First-principles data

We ran LAK on r2SCAN geometries on an In atom (neighbours O at 2.07, 2.12, 2.14 and 2.16 Å; nearest metal Zn at 2.96 Å; 2.42 Å from the defect) at an O vacancy (charge +1; the missing O was bonded to 1 In, 1 Ga and 2 Zn; nearest metals Ga at 1.7 Å, In at 2.4 Å, Zn at 2.4 Å, Zn at 2.9 Å and Zn at 3.4 Å) in amorphous InGaZnO4 (cooled at 270 K/ps) (remark: a learned potential made the glass; the structure isn't a minimum in HSE06; this form is never the stable one in HSE06) and found that its s-like net spin within the atom's PAW radius is 0.008 electrons, its spin-up minus spin-down p occupancy of the atom's PAW sphere is 0.011 electrons and its d-projected spin population within the atomic PAW sphere is 0.007 electrons.